DFT results

| crystal | functional | result |
|---|---|---|
| Au on 1-plane MgS on InP(110) | Our DFT code (r²SCAN) | electron Schottky barrier 1.04 eV |
| A-type CoSi$_{2}$/Si with B on 1/3 of the sites in plane 2 at a doping level of 3 × 10²⁰/cm³ | VASP (PBE) | electron Schottky barrier 0.370 eV; depth of the Fermi level in the slab's own bands 0.00 eV; log10 of the p-type specific contact resistivity -8.95 Ω cm² |
| Lu$_{3}$Si$_{5}$-contacted silicon at a doping level of 3×10²⁰/cm³ | Our DFT code (PBE) | electron Schottky barrier -0.00148 eV; work of separation 2.56 J/m²; depth of the Fermi level in the slab's own bands 0.0015 eV; log10 of the p-type specific contact resistivity -8.40 Ω cm² |
| Rh on 3-plane MgSe on InP(110) | Our DFT code (PBE) | electron Schottky barrier 0.720 eV; log10 of the midgap density of states 12.40 per eV and cm²; work of separation 0.990 J/m² |
| contact with 2 atomic layers of AlP sandwiched between La and GaP(110) | Our DFT code (LDA) | electron Schottky barrier 1.46 eV; log10 of the midgap density of states 13.50 per eV and cm²; work of separation 2.47 J/m² |
| iridium on (110)-oriented GaP capped with 3 atomic layers of silicon | Our DFT code (r²SCAN) | electron Schottky barrier 1.31 eV |
| Ag on 3-plane ZnSe on Ge(110) | Our DFT code (LDA) | electron Schottky barrier 0.831 eV; work of separation 1.22 J/m² |
| rhodium contact to the (110) face of silicon through a spacer of BeTe 1 planes thick | Our DFT code (LDA) | electron Schottky barrier 0.923 eV; work of separation 2.26 J/m²; pinning parameter S 0.14 |
| Ca$_{3}$Si$_{5}$-contacted silicon with 1/3 P occupancy of plane 2 at a doping level of 2.5×10²⁰/cm³ | Our DFT code (r²SCAN) | electron Schottky barrier -0.0915 eV; depth of the Fermi level in the slab's own bands 0.091 eV; common logarithm of the n-contact specific contact resistance -9.39 Ω cm²; log10 of the p-type specific contact resistivity -7.68 Ω cm² |
| B-type NiSi$_{2}$ contact to 3 × 10²⁰ cm⁻³ doped Si with 1/3 monolayer of Al in atomic plane 0 | PBEsol interface lineup with HSE06 bulk band edges including spin-orbit coupling | electron Schottky barrier 0.592 eV |
| platinum contact to the (110) face of silicon through a spacer of ZnS 3 planes thick | Our DFT code (PBE) | electron Schottky barrier 0.863 eV; log10 of the midgap density of states 13.07 per eV and cm²; work of separation 0.930 J/m² |
| Zn on 3-plane ZnS on Si(110) | Our DFT code (LDA) | electron Schottky barrier 0.715 eV; work of separation 1.57 J/m² |
| La/H/3-layer Si/GaP(110) | Our DFT code (PBE) | electron Schottky barrier 1.56 eV; log10 of the midgap density of states 13.30 per eV and cm²; work of separation 2.62 J/m² |
| La–GaP(110) interface | Our DFT code (r²SCAN) | electron Schottky barrier 1.15 eV |
| contact with 3 atomic layers of AlP sandwiched between Ag and GaAs(110) | Our DFT code (PBE) | electron Schottky barrier 1.25 eV; log10 of the midgap density of states 13.29 per eV and cm²; work of separation 1.44 J/m² |
| Ag on 3-plane MgS on GaAs(110) | Our DFT code (r²SCAN) | electron Schottky barrier 1.38 eV |
| Ti on 3-plane AlP on GaP(110) | Our DFT code (PBE) | electron Schottky barrier 1.74 eV; log10 of the midgap density of states 13.04 per eV and cm²; work of separation 2.14 J/m² |
| calcium contact to the (110) face of silicon through a spacer of BeTe 1 planes thick | Our DFT code (LDA) | electron Schottky barrier 0.683 eV; work of separation 1.74 J/m²; pinning parameter S 0.14 |
| Ca on H on 2-plane AlP on GaP(110) | Our DFT code (LDA) | electron Schottky barrier 0.898 eV; log10 of the midgap density of states 13.18 per eV and cm²; work of separation 2.23 J/m² |
| Zr$_{3}$Si$_{5}$-contacted silicon with 2/3 Ga occupancy of plane 2 at a doping level of 2.5×10²⁰/cm³ | Our DFT code (LDA) | electron Schottky barrier 0.324 eV; work of separation 2.94 J/m²; depth of the Fermi level in the slab's own bands 0.00 eV; common logarithm of the n-contact specific contact resistance -8.99 Ω cm²; log10 of the p-type specific contact resistivity -8.94 Ω cm² |
| Pd on 3-plane Si on GaP(110) | Our DFT code (r²SCAN) | electron Schottky barrier 1.71 eV |
| contact with 2 atomic layers of AlP sandwiched between Ir and GaP(110) | Our DFT code (r²SCAN) | electron Schottky barrier 1.45 eV |
| contact with 2 atomic layers of MgS sandwiched between La and GaP(110) | Our DFT code (LDA) | electron Schottky barrier 1.43 eV; log10 of the midgap density of states 13.27 per eV and cm²; work of separation 1.44 J/m² |
| platinum on the antimony-covered, 3-atomic-plane-thick AlP film on (110) silicon | Our DFT code (LDA) | electron Schottky barrier 1.20 eV; log10 of the midgap density of states 13.14 per eV and cm² |
| aluminum on the hydrogen-covered, 2-atomic-plane-thick GaP film on (110) silicon | Our DFT code (r²SCAN) | electron Schottky barrier 0.138 eV |
| contact with 2 atomic layers of ZnSe sandwiched between La and GaAs(110) | Our DFT code (LDA) | electron Schottky barrier 0.776 eV; work of separation 1.08 J/m² |
| Y$_{3}$Si$_{5}$-contacted silicon at a doping level of 2.05×10²⁰/cm³ | Our DFT code (PBE) | electron Schottky barrier 0.0499 eV; work of separation 2.64 J/m²; depth of the Fermi level in the slab's own bands 0.00 eV; common logarithm of the n-contact specific contact resistance -9.22 Ω cm² |
| contact with 2 atomic layers of MgSe sandwiched between Rh and GaAs(110) | Our DFT code (PBE) | electron Schottky barrier 1.35 eV; log10 of the midgap density of states 13.10 per eV and cm²; work of separation 0.886 J/m² |
| B-type IrSi$_{2}$ contact to 3 × 10²⁰ cm⁻³ doped Si with 1/3 monolayer of In in atomic plane 2 | Our DFT code (LDA) | electron Schottky barrier 0.219 eV; work of separation 2.88 J/m²; depth of the Fermi level in the slab's own bands 0.00 eV; log10 of the p-type specific contact resistivity -8.90 Ω cm² |
| contact with 2 atomic layers of BeTe sandwiched between Ca and GaP(110) | Our DFT code (LDA) | electron Schottky barrier 1.09 eV; log10 of the midgap density of states 13.60 per eV and cm²; work of separation 1.47 J/m²; pinning parameter S 0.31 |
| silver contact to the (110) face of germanium through a spacer of AlAs 3 planes thick | Our DFT code (PBE) | electron Schottky barrier 0.903 eV; work of separation 1.49 J/m²; pinning parameter S 0.065 |